Simulation summary

At the LDA level, a nanosheet of GeBi$_2$Te$_4$ (remark: doubtful) shows an electron affinity χ of 5.0 eV.
According to LAK, a sheet of InSe has an electron affinity χ of 4.4 eV.
At the HSE06@PBE level, a nanosheet of ordered In$_{0.5}$Ga$_{0.5}$S (on the lattice of InGaSe2) shows an electron affinity χ of 4.9 eV.
According to PBE, a nanosheet of InBiSe$_2$Te (remark: doubtful) has an electron affinity χ of 4.9 eV.
According to LDA, a sheet of Pt2SSe3 (+2% biaxial strain in its plane) (remark: doubtful) has an electron affinity χ of 4.3 eV.
At the PBEsol level, a nanosheet of ordered Sn$_{0.5}$Ge$_{0.5}$Sb$_2$Te$_4$ shows an electron affinity χ of 4.3 eV.
According to WC, a nanosheet of MoTe$_2$ (molybdenum(IV) telluride) has an electron affinity χ of 3.7 eV.
At the HSE06 level, a sheet of ZrSSe (+2% biaxial strain in its plane) (remark: doubtful) shows an electron affinity χ of 4.9 eV.
At the PBEsol level, a nanosheet of SnO (stannous oxide) (+4% uniaxial strain along a shortest lattice vector, other dimensions held) shows an electron affinity χ of 2.6 eV.
According to HSE06@PBE, a nanosheet of ordered W$_{0.5}$Mo$_{0.5}$O$_3$ (+1.6% biaxial strain in its plane) (remark: doubtful) has an electron affinity χ of 6.1 eV.
At the PBE level, a sheet of Sb2Se2Te (remark: doubtful) shows an electron affinity χ of 4.3 eV.
At the PBEsol level, a nanosheet of MgI$_2$ (magnesium diiodide) (+0.8% uniaxial strain in its plane, at right angles to a shortest lattice vector) shows an electron affinity χ of 2.8 eV.
At the PBEsol level, a sheet of WMoTe4 shows an electron affinity χ of 3.7 eV.
According to rSCAN, a nanosheet of Bi$_3$SbSe$_6$ (-1% uniaxial strain in its plane, at right angles to a shortest lattice vector) (remark: doubtful) has an electron affinity χ of 5.0 eV.
At the HSE06@PBE level, a nanosheet of GaTe (gallium(II) telluride) (+4% uniaxial strain in its plane, at right angles to a shortest lattice vector, other dimensions held) shows an electron affinity χ of 3.2 eV.
At the PBE level, a nanosheet of InSbS$_3$ shows an electron affinity χ of 4.6 eV.
According to PBE, a nanosheet of WSeTe has an electron affinity χ of 3.7 eV.
At the PBEsol level, a nanosheet of ordered In$_{0.5}$Ga$_{0.5}$O (remark: doubtful) shows an electron affinity χ of 5.5 eV.
According to r²SCAN, a nanosheet of MoCrO$_6$ (-1% biaxial strain in its plane) (remark: doubtful) has an electron affinity χ of 7.7 eV.
At the PBEsol level, a sheet of Ge2SSe (+1.5% biaxial strain in its plane) shows an electron affinity χ of 3.5 eV.
According to MS2, a nanosheet of MoS$_2$ (molybdenum(IV) sulfide) has an electron affinity χ of 4.3 eV.
At the HSE06@PBE level, a nanosheet of ZnMgPI (+1% uniaxial strain in its plane, at right angles to a shortest lattice vector) (remark: doubtful) shows an electron affinity χ of 1.9 eV.
At the PBE level, a nanosheet of ordered SnS$_{0.25}$Se$_{1.75}$ (remark: doubtful) shows an electron affinity χ of 5.3 eV.
At the PBEsol level, a nanosheet of ordered WS$_{1.5}$Se$_{0.5}$ (remark: doubtful) shows an electron affinity χ of 3.9 eV.